VPd14Al [P4/mmm, no. 123], point defect Vac_Pd^{×} (site 2 of 5), 32-atom supercell, referenced to the pure elements / DFT-PBEsol / E_form 1.58 eV
LiYS2 [I4_1/amd, no. 141], point defect V_Y^{×}, cell size N_atoms = 32 / hybrid DFT (HSE06) (remark: doubtful) / M_tot per cell 3 Bohr magnetons
NbW2Mo(010) slab [Immm, no. 71], 9.0 Å thin film / MS0 / electronic density of states near the Fermi level (within about 0.2 eV) 0.668 states/eV per atom
ordered Hg0.2Zn0.8Se0.2Te0.8 [R3m, no. 160] / PET-OMat-S+D3(BJ) (machine-learned potential) / cell volume per atom 28.4 Å³/atom
In2GaSb3 [P2_1, no. 4], point defect Cd_Ga, 1 out of 4 / DFT-PBEsol / energy of substitution 0.51 eV
ordered Mg0.25Zn0.75O(110) slab [Cmcm, no. 63], 11.0 Å thin film / DFT (LDA) / electron affinity (EA) 4.25 eV
TaIr [P4/mmm, no. 123] / DFT-PBEsol / lowest zone-center optical phonon frequency (negative if imaginary) 126.0 1/cm
Sr3Ir4Sn4 [I-42m, no. 121], point defect Ir_Sn^{×}, 33-atom supercell, referenced to the pure elements / PET-OMat-S (machine-learned potential) / E_form 1.65 eV
MgCd3Po4 [I-42m], In substituting for Mg, 1 in 4 / GAM (remark: doubtful) / energy of substitution 0.15 eV
Rb3AuSn4 [Pmmn], (100) surface, 10.6 Å film / DFT (r2SCAN) / VBM depth below vacuum 3.04 eV
ordered Rb0.8K0.2I [Immm, no. 71], point defect K_i^{×}, 30-atom supercell, referenced to the pure elements / DFT (r2SCAN) / E_form 1.83 eV
CsPb2F5 [I4/mmm, no. 139] / hybrid DFT (HSE06) / cell volume per atom 20.8 Å³/atom